First-principles data

[RPBE//rev-vdW-DF2] reaction AlH3(N(CH3)3)* → AlH2(N(CH3)3)* + H* on Al-terminated θ-CuAl2(001) precovered with 8.2 Cl per nm², cell cross-section 1.46 nm^2 (remark: the surface itself rearranges; the saddle has no imaginary mode on a rigid slab; the layer rearranges into a higher form than its reference, and a lower one may exist): activation barrier from the adsorbed reactant = 0.49 eV
[rev-vdW-DF2] reaction Mo(CH2CHCH2)Cp(CO)2(g) + 3 chd(g) → Mo(s) + 3 C6H6(g) + 8/3 CH3CHCH2(g) + 2 CO(g), chd: 1,3-cyclohexadiene (remark: this method missed its lab check, putting depositions too far uphill): electronic reaction energy = -0.01 eV, reaction free energy with each gas at 1 bar (200 °C) = -2.99 eV, reaction free energy with each gas at 1 bar (300 °C) = -3.57 eV, reaction free energy with each gas at 1 bar (400 °C) = -4.14 eV